Computed values

[r2SCAN+rVV10] MgCdZn2Te4 (P3m1), (11-20) face, 6.6 Å film: ionization potential = 5.82 eV